Simulation summary

r2SCAN+rVV10//rev-vdW-DF2 run on the reaction Ru(CH2CHCH2)2(cod)* → Ru(CH2CHCH2)(CH2CHCH)(cod)* + H* on Ru(0001) precovered with 7.5 CO per nm², 1.59 nm² cell, cod: 1,5-cyclooctadiene (remark: the same calculation in rev-vdW-DF2 missed its lab check on clean surfaces' barriers; any barrier to entering the layer is left out) finished: apparent activation energy relative to the gas-phase reactant = -1.44 eV
optB88-vdW//rev-vdW-DF2 run on surface reaction RuO4* → RuO3* + O* on CsCl-type RuSi (110), Ru/Si-terminated, carrying 6.2 Cl per nm² beforehand, surface cell area 0.97 nm² (remark: the same calculation in rev-vdW-DF2 missed its lab check on clean surfaces' barriers; the saddle has no imaginary mode on a rigid slab; the surface itself rearranges; the layer rearranges into a higher form than its reference, and a lower one may exist; the search may have missed a lower arrangement of the layer) finished: apparent activation energy relative to the gas-phase reactant = -4.37 eV, change in transition-state energy from the clean surface, with both energies relative to the gas = -0.18 eV